First-principles data

When a (101)-oriented surface of Be1 Cu2 I4 (I4̄2m) (thickness t = 10.5 Å) is calculated with hybrid DFT (HSE06), the mean nearest-neighbour (NN) spacing is 2.457 angstrom, the film thickness measured between the outermost atomic centers is 9.287 angstrom and the shortest nearest-neighbor distance is 2.370 angstrom. When the (110) surface of PtCu2Al (F-43m) (8.4 Å film) is calculated with DFT (r2SCAN), the mean nearest-neighbour (NN) spacing is 2.524 angstrom, the film thickness measured between the outermost atomic centers is 6.406 angstrom and the shortest nearest-neighbor distance is 2.508 angstrom. When a (110)-oriented surface of Nb2 Ta3 W5 (P2/m) (thickness t = 7.1 Å) is calculated with DFT (r2SCAN), the mean nearest-neighbour (NN) spacing is 2.652 angstrom, the film thickness measured between the outermost atomic centers is 6.414 angstrom and the shortest nearest-neighbor distance is 2.481 angstrom. When a slab model of the (110) surface of Te1 Zr3 (thickness ~10 Å, Se replacing the outermost Te atoms) is calculated with DFT-PBEsol, the mean nearest-neighbour (NN) spacing is 2.954 angstrom, the separation of the outermost nuclei along the surface normal is 7.824 angstrom and the minimum distance d_min from a substitution site to any atom in the rest of the slab is 2.940 angstrom.